Computed values

| formula | system | functional | result |
|---|---|---|---|
| GaAs | antimony on the arsenic site, neutral | DFT-r2SCAN | distance from Sb to Ga (the 4 nearest Ga) 2.59 Å; stretching force constant between Sb and Ga (the 4 nearest Ga) 6.5 eV/Å² |
| GaSb | - | DFT-PBEsol | distance from Sb to Ga (the 4 nearest Ga) 2.65 Å |